DFT results

r2SCAN gives a Ga atom (bonded to 4 O; 3.03 Å from the defect) at interstitial H (charge -1; as a hydroxyl; nearest metals Zn at 2.6 Å, In at 2.7 Å, In at 2.7 Å, Ga at 3.0 Å and Ga at 3.3 Å) in amorphous InGaZnO4 of low density (5.24 g/cm³) (remark: not checked against measurements; a learned potential made the glass; metals trap two of the electrons, and in HSE06 such forms are almost never as stable as charge +1; includes a lasting rearrangement of the glass; without the cell's charged background, about 0.2 eV higher per unit of positive charge; with the core hole its sign may differ) a Ga 1s binding energy shift in the initial-state approximation, relative to the Ga mean in the pristine film of 0.22 eV and an initial-state contribution to the Ga 1s binding energy shift, referenced to the same atom with no defect present of 0.17 eV. r2SCAN predicts that a Ga atom (bonded to 4 O; 2.95 Å from the defect) at an O vacancy holding one H (charge -1; as H on metal; the missing O was bonded to 3 Ga; nearest metals Ga at 1.7 Å, Ga at 1.8 Å, Ga at 2.5 Å, Ga at 3.0 Å and Ga at 3.7 Å) in Ga2O3 with an amorphous structure (remark: not checked against measurements; a learned potential made the glass; metals trap two of the electrons, and in HSE06 such forms are almost never as stable as charge +1; without the cell's charged background, about 0.2 eV higher per unit of positive charge; with the core hole its sign may differ) has a Ga 1s binding energy shift in the initial-state approximation, relative to the Ga mean in the pristine film of 0.01 eV and an initial-state contribution to the Ga 1s binding energy shift, referenced to the same atom with no defect present of 0.11 eV. r2SCAN gives a Ga atom (bonded to 4 O; 3.96 Å from the defect) at an O vacancy (charge +2; the missing O was bonded to 2 Ga and 2 Zn; nearest metals Ga at 1.8 Å, Ga at 2.4 Å, Zn at 2.5 Å, Zn at 2.8 Å and Zn at 2.8 Å) in amorphous Ga-Zn-O with Ga:Zn = 1:1 (remark: not checked against measurements; a learned potential made the glass; includes a lasting rearrangement of the glass; without the cell's charged background, about 0.2 eV higher per unit of positive charge; with the core hole its sign may differ) a Ga 1s binding energy shift in the initial-state approximation, relative to the Ga mean in the pristine film of -0.19 eV and an initial-state contribution to the Ga 1s binding energy shift, referenced to the same atom with no defect present of 0.13 eV.